Simulation summary

* wurtzite gallium(III) nitride (P6$_3$mc), vacancy–Si defect pair (V$_\text{Ga}$–Si$_\text{Ga}$), charge -1, spin 1/2, about C1 symmetry, nucleus: Ga with 4 N at 1.92 to 1.96 Å, 1.92 Å from the atom with the most spin, the lower in isotropic coupling's size of 2 such: r2SCAN on HSE06 geometries quadrupole coupling eQVzz/h of ⁶⁹Ga 14.0 MHz, net spin on the atom (in its Voronoi cell) -0.007 electrons